{"compound": "Cu2P", "space_group": "Fm-3m", "system": "(111) surface, 6.2 Å film", "method": "r2SCAN meta-GGA", "mean NN distance [Å]": 2.284, "film thickness measured between the outermost atomic centers [Å]": 3.909, "minimum interatomic distance [Å]": 2.236}
{"compound": "Ti2GaN MAX phase", "system": "W on the Ga site (W_Ga), substituted fraction x = 1/8", "method": "MACE-MPA-0 (machine-learned potential)", "substitution energy [eV]": 1.51}
{"compound": "tetragonal TiSiC2", "space_group": "No. 115", "system": "neutral Si vacancy (V_Si), supercell size: 32 atoms, reference: pure elements", "method": "HSE06 hybrid DFT", "remark": "doubtful: it includes the strain energy of another functional's geometry", "E_f [eV]": 8.19}
{"compound": "Mo4Cr5", "space_group": "I4/mmm", "system": "(110) surface, 6.3 Å film", "method": "DFT (PBEsol)", "N(E) within ~0.2 eV of EF [states/eV per atom]": 1.115}
{"compound": "monoclinic NiFe2Se4", "space_group": "No. 12", "method": "DFT (PBEsol)", "volume per atom [A^3/atom]": 15.5}
{"compound": "tetragonal FeCo4Ga3", "space_group": "No. 123", "method": "r2SCAN meta-GGA", "N(E) within ~0.4 eV of EF [states/eV per atom]": 0.376, "largest local magnetic moment (spin contribution) [μB]": 3.057}
{"compound": "tetragonal Fe4CoPt3", "space_group": "No. 139", "system": "(100) facet, 9.4 Å thin film", "method": "PET-OMat-S (machine-learned potential)", "surface energy σ [J m⁻²]": 2.21}
{"compound": "tetragonal Cu2InMnSe4", "space_group": "No. 121", "method": "DFT (PBEsol)", "N(E) within ~0.4 eV of EF [states/eV per atom]": 0.323, "spin polarization near the Fermi level [%]": 75.41, "largest local magnetic moment (spin contribution) [μB]": 3.793}